Calculated properties

Formula, Symmetry, Case, Theory, Remark, Result, experiment
zinc blende indium monoantimonide, F-43m, -, r²SCAN, doubtful: so small a gap may close between the k-points, calculated band gap 0.02 eV, "band gap 0.17 eV (sphalerite, 300 K, direct)"
tetragonal niobium monophosphide, I4₁md, +0.5% biaxial strain in the (001) plane, GGA-PBEsol, -, elastic strain energy 0.684 meV per atom; average in-plane stress (tensile positive) 1.769 GPa, -